Computed values

When Nb6PtAu (Pm-3, #200) (-2.4% biaxial strain parallel to (001)) is calculated with r2SCAN, the cell volume per atom is 17 Å^3/atom.
We ran PBE on Hf2Mo3C5 (R-3m) (+3% biaxial strain in the (0001) plane) and found that its DOS near EF (about ±0.2 eV) is 0.388 states/eV per atom.